compound & space group & case & functional & remark & highest zone-center phonon frequency [cm⁻¹] \\
\hline
InSiP & R3m, No. 160 & - & MACE-MPA-0 (machine-learned potential) & without LO-TO splitting & 414 \\
Ta$_{2}$TiVSi$_{4}$ (tantalum titanium vanadium silicide) & Pmm2, No. 25 & - & PBEsol & without LO-TO splitting & 421 \\
TiMoP & Pmmn & - & MACE-MPA-0 (machine-learned potential) & doubtful: it relaxed to a cell whose proportions differ from the given one's by over 8%; without LO-TO splitting & 362 \\
In$_{2}$GeBr$_{2}$I$_{2}$ & C2/m, No. 12 & - & PBEsol & without LO-TO splitting & 141 \\
CuAgHgSnS4 & I-4 & +0.75% biaxial strain in the (001) plane & r2SCAN & without LO-TO splitting & 331 \\
Cu$_{2}$ZnSiS$_{2}$Te$_{2}$ & C2, No. 5 & +1.5% equibiaxial strain in (001), other strain components zero & HSE06 & without LO-TO splitting & 463 \\
PbTiF6 & Fm-3m & - & r2SCAN & without LO-TO splitting & 633 \\
Rb$_{2}$TeCl$_{2}$Br$_{4}$ & I4/m, No. 87 & - & HSE06 & without LO-TO splitting & 264 \\